Computed values

Formula & Symmetry & Case & Theory & Remark & Result \\
\hline
Heusler Ni2HfAl & Fm-3m, No. 225 & r2SCAN structure & r2SCAN + SOC + Boltzmann transport with a constant relaxation time & the same calculation in r2SCAN missed its lab check on Hall coefficients for a constant mean free path; the mean Hall coefficient's sign depends on the scattering that is assumed & ordinary low-field Hall coefficient R_H at 295 K (negative for electrons) -0.098 ×10⁻¹⁰ m³/C \\
the first intermediate in the aqueous cleavage of the Si-O bond of SiF3-OSi(OH)2F (a cluster model of SiO2) by F⁻ & - & 3 further explicit waters, etchant at 1 mol/L, associative path; at this point: adduct & ωB97M-V/SMD//B3LYP-D4 & - & Si(central)–O(leaving) Wiberg index 0.68; IAO partial charge of the central Si 2.06 e; IAO charge on the leaving O -1.03 e \\
free-standing 2H-MoTe2 monolayer with an adsorbed C atom & - & - & HSE & the defect holds the carrier little better than the perfect sheet does; the same atoms are lower as another defect; one charge is never the lowest in HSE06 (negative U); such values missed their lab check & (0/-1) defect level above the top of the valence band 1.80 eV; (0/-1) defect level below the bottom of the conduction band -0.23 eV; CTL (0/-1) w.r.t. vacuum -3.42 eV; (-1/-2) defect level above the top of the valence band 1.79 eV; (-1/-2) defect level below the bottom of the conduction band -0.22 eV; CTL (-1/-2) w.r.t. vacuum -3.43 eV \\
N_O in amorphous In-Ga-Zn-O (In:Ga:Zn = 3:1:2) & - & at an O site originally bonded to Ga at 1.88 Å, Zn at 1.98 Å, In at 2.11 Å, In at 2.27 Å, Fermi level at the conduction band minimum, against ½N2 and ½O2 & HSE & a learned potential made the glass; not checked against measurements, and a related check on crystals missed; a single hole may be bound too weakly; one site in one model; may include the glass's own relaxation; a lower form of another sort isn't counted & formation energy at charge 0 4.86 eV \\
a free-standing (001) film of 3 cation layers cut from θ (C2/m) Al2O3 & - & indexed on a 11.8 × 2.9 × 5.6 Å cell, bare & HSE06 on r2SCAN+rVV10 geometries & not checked against measurements & surface formation energy (mean of both faces) 1.91 J/m^2; energy relative to the bulk α (corundum, R-3c) phase 725.4 meV per cation; energy of the crystal that it was cut from relative to the bulk α (corundum, R-3c) phase 44.9 meV per cation; magnitude of the vacuum potential step across the slab 0.66 eV \\
the aqueous oxidation of the Ge-H bond of GeH(GeH3)2-H (a cluster model of germanium) by H2O2 with HF & - & 3 further explicit waters, etchant at 1 mol/L, its parts already together, one-step oxidation & r2SCAN-D4/SMD//B3LYP-D4 & this method missed its lab check & Gibbs free energy of the reactant complex relative to the separated reactants at 25 °C 24.4 kJ mol⁻¹; Gibbs energy of the transition state relative to the separated reactants (Ge-O forms, H-O forms, Ge-H breaks, O-O breaks and H transfer, 25 °C) 79.7 kJ/mol; Gibbs free energy change from the separated reactants to the product complex at 25 °C -345.6 kJ mol⁻¹ \\
alpha-quartz SiO2 & P3221 & Ge on Si's site next to interstitial O, charge -1, spin 1/2, about C1 symmetry, nucleus: O with 1 Si at 1.79 Å, 1 Ge at 1.81 Å and 1 O at 2.04 Å, part of the defect, 2.04 Å from the atom with the most spin & HSE & - & ¹⁷O A-tensor eigenvalue of smallest magnitude 71.9 MHz; principal component of A(¹⁷O) with the second-largest magnitude 73.2 MHz; oxygen-17 hyperfine interaction tensor eigenvalue farthest from zero -173 MHz; core-polarization contribution to the ¹⁷O isotropic hyperfine coupling constant 70.5 MHz \\
AbA/BcB/AbA/CaC/AbA-stacked 5-layer WSe2 & - & sites lettered from the bottom, anions in capitals & optB86b-vdW & not checked against measurements & unit-cell parameter frozen at the single-layer value 3.297 Å; layer-layer binding energy per vdW interface 24.83 meV/Å^2; potential step (top vacuum minus bottom vacuum) 0.2 mV; OOP 2D polarization (positive when pointing up) 0.002 pC/m \\
Ta-for-W substitution in a suspended 2H Janus WSSe monolayer & - & - & dielectric-dependent range-separated hybrid r2SCAN & a charge is only barely stable & stable defect charge q (E_F = midgap) -1 e; maximum stable charge state 1 e; minimum stable charge state -1 e \\
C at the asymmetric 61.9° grain boundary (1 -5 5)/(-7 -1 1) (Σ17) in bcc Mo & - & lowest arrangement found, 1.41 solute atoms per nm² & PBEsol + Landauer transport & the same calculation in r2SCAN missed its lab check on pure metals' clean boundaries & solute-induced increase in specific grain boundary resistance 0.112 fΩ m²; RA product 1.01 fΩ m²; R̄ (incident from (1 -5 5) grain) 54.6 %; R̄ (incident from (-7 -1 1) grain) 56.8 %; Landauer conductance per unit area 0.5510 ×10¹⁵ S/m² \\
otherwise H-covered Si(001)-2×1 & - & band of the symmetric Si-H stretch of SiH3 bonded to Ge (one mode per cell) at the reacting site after the step SiH4(g) → SiH3* + H* (at the two atoms of one dimer (bare Ge and bare Ge)), 2.4 nm² cell & GGA-PBEsol & not checked against measurements; the product may have lower forms; rough, from few k-points & in-plane infrared intensity I_x + I_y per cell 43 km/mol \\
bare W(110) & - & reaction Ru(PhEt)(Et-chd) → C16H21Ru* + H* (by C-H scission; Ru(PhEt)(Et-chd) = (1-ethyl-1,4-cyclohexadiene)(ethylbenzene)ruthenium), 1.13 nm² cell & r2SCAN+rVV10 & this method missed its lab check on barriers; crowded by its periodic images; the adsorbed molecule has a nearly broken bond & activation energy E_a referenced to the adsorbed state 0.37 eV \\
SiH3(NiPr2) on an otherwise clean Pt(111) surface & - & coverage 0.94 per nm², intact & rev-vdW-DF2 & the same calculation in r2SCAN+rVV10 missed its lab check; at best metastable, as a reacted form is lower in r2SCAN+rVV10 & E_ads (negative for stable adsorption) -0.82 eV \\
a-HfO2 with OH coverage of 6.7 nm⁻² & - & surface Hf atom (bonded to 6 O, and to O of the adsorbate; 2.3 Å below the adsorbate-free surface's top heavy atom; one of 2 alike) beside intact adsorbed butanal, coverage 0.84 per nm² & r2SCAN on r2SCAN+rVV10 geometries & one small patch, and a learned potential made the glass; a bond of the surface opens & atoms-in-molecules (AIM) charge on Hf in the ground state 2.67 e; net Bader charge of the core-ionized hafnium atom, core-hole charge included 2.82 e; full span of initial-state Hf 4f7/2 XPS shifts within the set of like atoms (highest − lowest) 0.17 eV \\
a-InGaZnO4 (cooling rate 270 K/ps) & - & O atom (bonded to 1 In, 1 Ga and 2 Zn; 3.29 Å from the defect) at interstitial H (charge +1; as a hydroxyl; nearest metals Zn at 2.3 Å, Zn at 2.4 Å, Ga at 2.5 Å, Ga at 2.8 Å and In at 3.2 Å) & HSE06 on r2SCAN geometries & such values missed their lab check; a learned potential made the glass & C_Q(¹⁷O) -3.93 MHz \\
Mn at the Σ13 (510)[001] symmetric tilt grain boundary in fcc Cu & - & substituting for Cu, 3.07 solute atoms per nm² & GGA-PBEsol & - & Mn solute magnetic moment 3.89 μ_B \\